Computed values

| Formula | Symmetry | Case | Functional | net spin moment [μB per atom] | lab value |
|---|---|---|---|---|---|
| Ru₂PbSrO₆ | I4̄2m, #121 | - | DFT-LDA | 0.28 | - |
| α-Co | P6₃/mmc, #194 | -1.2% equibiaxial strain in (0001) | DFT (PBEsol) | 1.56 | unstrained Co (P63/mmc): saturation moment per atom = 1.72 μB (bulk) |